Task: estimate the DFT-PBEsol result for GeTiO3 in R-3.
Answer: highest zone-centre vibration of the computed cell 675.6 cm⁻¹